First-principles data

HSE06@PBE run on Sb4Se3Te3, 2D sheet finished: calculated bandgap = 0.94 eV
PBEsol run on Co2Ni3Si10 (cobalt nickel silicide) in Immm, biaxially strained by -1% in the (001) plane finished: calculated bandgap = 0.00 eV